Crystal, Symmetry, System, Method, Remark, Result
ruthenium aluminide, "Pm-3m, cubic", hafnium incorporated on the aluminum sublattice (Hf_Al), DFT (r2SCAN), not checked against measurements, "ΔE_f relative to the most stable Hf site (Ru-rich limit set by E_f = 0 for a native defect) 0.00 eV; ΔE_f relative to the most stable Hf site (Al-rich limit set by E_f = 0 for a native defect) 0.00 eV; formation energy relative to the most stable Hf site, at the midpoint of the chemical potential range 0.00 eV"
copper dialuminide, "I4/mcm, tetragonal", hafnium incorporated on the aluminum sublattice (Hf_Al), DFT (r2SCAN), not checked against measurements, "ΔE_f relative to the most stable Hf site (Cu-rich limit set by E_f = 0 for a native defect) 0.00 eV; ΔE_f relative to the most stable Hf site (Al-rich limit set by E_f = 0 for a native defect) 0.00 eV; formation energy relative to the most stable Hf site, at the midpoint of the chemical potential range 0.00 eV"
cobalt disilicide, "Fm-3m, cubic", off-center Hf on the Co site, DFT-PBEsol, not checked against measurements, "ΔE_f relative to the most stable Hf site (Co-rich limit set by E_f = 0 for a native defect) 1.85 eV; ΔE_f relative to the most stable Hf site (Si-rich limit set by E_f = 0 for a native defect) 1.00 eV; formation energy relative to the most stable Hf site, at the midpoint of the chemical potential range 1.42 eV"
scandium trialuminide, "Pm-3m, cubic", hafnium incorporated on the scandium sublattice (Hf_Sc), DFT-PBEsol, not checked against measurements, "ΔE_f relative to the most stable Hf site (Al-rich limit set by E_f = 0 for a native defect) 0.00 eV; ΔE_f relative to the most stable Hf site (Sc-rich limit set by E_f = 0 for a native defect) 0.00 eV; formation energy relative to the most stable Hf site, at the midpoint of the chemical potential range 0.00 eV"